First-principles data

Crystal	Space group	Case	experimental value	Functional	Remark	Result
monoclinic Ga7PAs5Sb	No. 8	Va_As⁰ (site 2 of 5), 42-atom supercell	-	HSE06	-	calculated max. energy gap near EF 0.477 eV; calculated HOMO-LUMO energy gap ΔEHL 0.000 eV
trigonal Hf5SSe9	No. 156	Va_Se⁰ (site 3 of 9), 45-atom supercell	-	r2SCAN+D3(BJ)	-	calculated max. energy gap near EF 0.516 eV; calculated HOMO-LUMO energy gap ΔEHL 0.000 eV
Hg4S2SeTe	I-42m	neutral Te vacancy, 32-atom cell	-	evGW@r2SCAN	doubtful	calculated max. energy gap near EF 0.480 eV; calculated HOMO-LUMO energy gap ΔEHL 0.480 eV
rhombohedral Y6ScGaN8	No. 166	-	-	DSH	-	calculated max. energy gap near EF 1.376 eV; calculated HOMO-LUMO energy gap ΔEHL 1.376 eV
rutile HfO2	P42/mnm	-	HfO2 (phase not stated): band gap 5.68 eV (approximate value)	HSE06	-	calculated max. energy gap near EF 5.607 eV; calculated HOMO-LUMO energy gap ΔEHL 5.607 eV
orthorhombic In2Al2P3As	No. 42	Zn_Al, 1 out of 8	-	HSE06	-	calculated max. energy gap near EF 1.953 eV; calculated HOMO-LUMO energy gap ΔEHL 0.000 eV
Hf2SSe3	-	nanosheet	-	PBEsol	-	calculated max. energy gap near EF 0.443 eV; calculated HOMO-LUMO energy gap ΔEHL 0.443 eV
Cu2InBS4	I-4	P substituting for S, 1 in 20	-	PBE0	-	calculated max. energy gap near EF 1.498 eV; calculated HOMO-LUMO energy gap ΔEHL 1.315 eV; total spin moment per cell 1 Bohr magnetons; largest atomic spin magnetic moment 0.205 Bohr magnetons